DFT results

compound	space group	system	method	remark	result
fluorinated monoclinic HfO2(001) surface with 7.6 bridging F atoms per nm²	-	O atom (in C5HF6O2; bonded to C, and to Hf of the surface; one of 2 alike) of reacted hexafluoroacetylacetone (enol) (split into C5HF6O2 (on Hf) and H (on O)), at a coverage of 0.95/nm²	r²SCAN ΔSCF on r²SCAN+rVV10 geometries	not checked against measurements; one of several forms of this termination; the surface is metastable, as it has a lower form; other products may be lower	core-level O 1s binding-energy shift (relative to O bonded to C in gaseous Hhfac) -1.04 eV; initial-state part of the O 1s shift (relative to O bonded to C in gaseous Hhfac) 0.21 eV; final-state (screening) part of the O 1s shift (relative to O bonded to C in gaseous Hhfac) -1.25 eV
the reaction CH3* → CH2* + H* on Al-terminated Ni2Al3(10-11)	-	-	rev-vdW-DF2	not checked against measurements	reaction energy (each species adsorbed separately) -0.02 eV
β-silicon nitride	-	O replacing N adjacent to the N vacancy (O_N–V_N), N sites: CN = 3 to Si, d_avg = 1.73 Å, and CN = 3 to Si, d_avg = 1.74 Å, M = 0 μB (q = +2), 1 μB (q = +1), metastable at q = +2	HISS	one charge is never the lowest (negative U); the pair isn't bound at some charges; this method missed its lab check	transition level above valence band (+2/+1) 2.31 eV; transition level below conduction band (+2/+1) 4.31 eV
amorphous In-Zn-O with In:Zn = 1:5	-	Zn atom (bonded to 3 O and 1 H; to 4 O without the defect; 1.97 Å from the defect) at an O vacancy holding one H (charge +1; as H on metal; the missing O was bonded to 4 Zn; nearest metals Zn at 1.9 Å, Zn at 2.0 Å, Zn at 2.0 Å, Zn at 2.6 Å and In at 3.0 Å)	LAK on r²SCAN geometries	such values missed their lab check; a learned potential made the glass	quadrupole coupling C_Q of ⁶⁷Zn 35.7 MHz
the reaction C2H5* → C2H4* + H* on Rh(100)	-	-	harmonic transition-state theory on rev-vdW-DF2	this method missed its lab check on barriers	log10 of the forward rate constant in s⁻¹ (200 °C) 11.1; log10 of the forward rate constant in s⁻¹ (300 °C) 11.4; log10 of the forward rate constant in s⁻¹ (400 °C) 11.6; log10 of the backward rate constant in s⁻¹ (300 °C, per site at unit coverages) 6.9
wurtzite zinc oxide	P6_3mc	Ga replacing Zn adjacent to the O vacancy (Ga_Zn–V_O), μ_tot(q = +3) = 0 μB, μ_tot(q = +2) = 1 μB, q = +3 in a metastable atomic configuration	DFT (r2SCAN)	one charge is never the lowest (negative U); the pair isn't bound at some charges	mass-weighted displacement ΔQ between the charge states (+3/+2) 6.02 amu^½ Å; largest displacement of an atom between the charge states (+3/+2) 0.56 Å
amorphous In-Ga oxide (In:Ga = 1:2)	-	O atom (bonded to 1 In and 2 Ga; 2.09 Å from the defect) at an O vacancy holding two H (charge +2; as one H on metal and a hydroxyl; the missing O was bonded to 2 In and 1 Ga; nearest metals Ga at 1.9 Å, In at 2.7 Å, Ga at 3.0 Å, Ga at 3.2 Å and In at 3.4 Å)	DFT (r2SCAN)	such values missed their lab check; a learned potential made the glass	quadrupole coupling C_Q of ¹⁷O 5.27 MHz; field-gradient asymmetry η 0.20
SiH2Cl2 adsorbed on Si-terminated NbSi2(10-12) precovered with 7.8 CH3 per nm²	-	1.53 nm² cell	optB88-vdW//rev-vdW-DF2	the same calculation in rev-vdW-DF2 missed its lab check on clean surfaces; the surface itself rearranges; it may split as it lands; may include a further rebuilding of the surface	adsorption energy (negative if bound) -0.46 eV
wurtzite AlN	P63mc	S on N's site next to Zn on Al's site, charge +1, spin 1/2, about Cs symmetry, nucleus: N with 3 Al at 1.85 to 1.89 Å and 1 Zn at 1.91 Å, 3.36 Å from the atom with the most spin, mean of 2 alike	hybrid DFT (HSE06)	-	isotropic ¹⁴N hyperfine coupling a 1.10 MHz; axial ¹⁴N hyperfine coupling b (A∥ = a + 2b) 2.81 MHz; quadrupole coupling eQVzz/h of ¹⁴N 1.10 MHz; field-gradient asymmetry η 0.56; net spin on the atom (in its Voronoi cell) 0.051 electrons; net s spin on the atom (in its PAW sphere) 0.001 electrons
rutile SnO2	P42/mnm	Cu on Sn's site, net spin 2 μB at charge -1 and 1 μB at charge -2	hybrid DFT (HSE06)	such values missed their lab check	relaxation energy (charge -1, from the geometry of charge -2) 0.82 eV; Huang Rhys factor (charge -1, from the geometry of charge -2) 14; effective phonon energy (charge -1, along the -1/-2 configuration coordinate) 51 meV; relaxation energy (charge -2, from the geometry of charge -1) 0.86 eV; Huang Rhys factor (charge -2, from the geometry of charge -1) 16; effective phonon energy (charge -2, along the -1/-2 configuration coordinate) 49 meV
clean Mo(110) surface	-	band of the C-H stretch of CH3 bonded to two Mo and Pt (the 3rd highest in wavenumber of 3 such; one mode per cell) at the reacting site after the step Pt(MeCp)Me3 → Pt(MeCp)Me2* + Me*, A_cell = 1.1 nm²	DFT (PBEsol)	other bonds also changed, which the equation doesn't show; the product may have lower forms	mean length of the stretching bonds 1.202 Å
bare Al(111)	-	Cl atom (bonded to 2 Al of the surface) of reacted ClF3 (split into Cl (on Al) and 3 × F (on Al)), coverage 0.91 per nm²	r²SCAN ΔSCF on r²SCAN+rVV10 geometries	not checked against measurements; other products may be lower	core-level Cl 2p3/2 binding-energy shift (relative to Cl bonded to 3 F in gaseous ClF3, after adding the adsorbate-free surface's work function) -9.41 eV; initial-state part of the Cl 2p3/2 shift (relative to Cl bonded to 3 F in gaseous ClF3, after adding the adsorbate-free surface's work function) -6.04 eV; final-state (screening) part of the Cl 2p3/2 shift (relative to Cl bonded to 3 F in gaseous ClF3, after adding the adsorbate-free surface's work function) -3.37 eV